First-principles data

| formula | system | method | remark | result |
|---|---|---|---|---|
| HfI4/α-quartz SiO2(0001), geminal silanol density 9.7 nm⁻² | coverage 0.70 per nm², intact | r²SCAN+rVV10 | this method missed its lab check | E_slab+ads − E_slab − E_ads,free -0.95 eV |
| low-density a-InGaZnO4 model with ρ = 4.75 g·cm⁻³ | O atom (bonded to 1 In, 2 Ga and 1 Zn; 2.73 Å from the defect) at interstitial H (charge -1; as H on metal; nearest metals Ga at 1.6 Å, Zn at 2.4 Å, Ga at 3.3 Å, Zn at 3.4 Å and Zn at 3.5 Å) | HSE06 on r²SCAN geometries | such values missed their lab check; a learned potential made the glass; usually not the lowest form at this charge | nuclear quadrupole coupling constant C_Q of ¹⁷O 2.66 MHz |
| clean (0001) surface of ruthenium | reaction Hf(NMe2)4 → Hf(NMe2)3* + NMe2* (Hf(NMe2)4 = tetrakis(dimethylamido)hafnium) at a full inhibitor layer of hexafluoroacetylacetone (enol) (bound by Hhfac → C5HO2F6* + ½ H2; 2.5 per nm²), 1.57 nm² cell, gas at 10 Pa | transition-state theory on rev-vdW-DF2//r²SCAN+rVV10 | not checked against measurements; an unconfirmed saddle; the inhibitors move aside, over an unknown barrier; with estimated vibrations | log10 of the surface reaction rate constant relative to the adsorbed state, k in s⁻¹, T = 250 °C -11.0 |